compound	space group	theory	result	observed
YCr(BO3)2	R-3	r²SCAN+U shifted to the HSE06 gap	ordinary-ray index of refraction at a wavelength of 589 nm 1.89; refractive index at 589 nm for light polarized along c 1.81	-
C17H17N3Zn	No. 15	r²SCAN+rVV10 shifted to the HSE06 gap	n (λ = 589 nm, E at 56° to c) 1.62; refractive index for 589 nm light polarised parallel to the b-axis 2.15; n (λ = 589 nm, E at 18° to a) 2.17	-
Rb2BePo2	No. 72	r²SCAN shifted to the HSE06 gap + SOC	real part of the refractive index for E ∥ a at 589 nm 2.59; refractive index for 589 nm light polarised parallel to the b-axis 2.65; refractive index at 589 nm for light polarized along c 2.76	-
SrPbGeO4	No. 19	r²SCAN shifted to the HSE06 gap + SOC	real part of the refractive index for E ∥ a at 589 nm 2.04; refractive index for 589 nm light polarised parallel to the b-axis 2.04; refractive index at 589 nm for light polarized along c 2.06	-
AgTaWO6	No. 163	r²SCAN shifted to the HSE06 gap	ordinary-ray index of refraction at a wavelength of 589 nm 2.41; refractive index at 589 nm for light polarized along c 2.33	-
BaNdFe2O5	No. 123	r²SCAN+U shifted to the HSE06 gap	ordinary-ray index of refraction at a wavelength of 589 nm 2.39; refractive index at 589 nm for light polarized along c 0.76	-
MgBe2N2	No. 164	r²SCAN shifted to the HSE06 gap	ordinary-ray index of refraction at a wavelength of 589 nm 2.04; refractive index at 589 nm for light polarized along c 2.11	-
CaGa2O4	Pbcm	r²SCAN shifted to the HSE06 gap	real part of the refractive index for E ∥ a at 589 nm 1.85; refractive index for 589 nm light polarised parallel to the b-axis 1.90; refractive index at 589 nm for light polarized along c 1.92	CaGa2O4 (phase not stated): refractive index = 1.778 (at 589 nm, greatest principal value)
CaBiO(CO3)F	No. 54	r²SCAN shifted to the HSE06 gap	real part of the refractive index for E ∥ a at 589 nm 1.98; refractive index for 589 nm light polarised parallel to the b-axis 1.94; refractive index at 589 nm for light polarized along c 1.97	-
Cu(HSO4)2	P21/c	r²SCAN shifted to the HSE06 gap	n (λ = 589 nm, E at 12° to c) 1.57; refractive index for 589 nm light polarised parallel to the b-axis 1.61; n (λ = 589 nm, E at 13° to a) 1.62	-
LiNbO3	No. 15	r²SCAN shifted to the HSE06 gap	n (λ = 589 nm, E at 14° to c) 1.94; refractive index for 589 nm light polarised parallel to the b-axis 2.11; n (λ = 589 nm, E at 11° to a) 2.11	LiNbO3 (R3c): refractive index = 2.2 (at 1500 nm, in the basal plane)
RbTbMo2O8	No. 164	r²SCAN shifted to the HSE06 gap	ordinary-ray index of refraction at a wavelength of 589 nm 1.80; refractive index at 589 nm for light polarized along c 1.84	-
C15H12Br2O	No. 9	r²SCAN+rVV10 shifted to the HSE06 gap	refractive index for 589 nm light polarised parallel to the b-axis 1.75; n (λ = 589 nm, E at 7° to c) 1.89; principal refractive index at 589 nm (axis close to the bc-plane normal) 1.96	-
Na3Li3MnI8	No. 166	r²SCAN+U+rVV10 shifted to the HSE06 gap	ordinary-ray index of refraction at a wavelength of 589 nm 2.00; refractive index at 589 nm for light polarized along c 1.99	-
Eu2BN2Br	R-3m	r²SCAN shifted to the HSE06 gap	ordinary-ray index of refraction at a wavelength of 589 nm 2.34; refractive index at 589 nm for light polarized along c 2.52	-
RbY(TeO3)2	Pnma	r²SCAN shifted to the HSE06 gap	real part of the refractive index for E ∥ a at 589 nm 1.84; refractive index for 589 nm light polarised parallel to the b-axis 1.95; refractive index at 589 nm for light polarized along c 1.90	-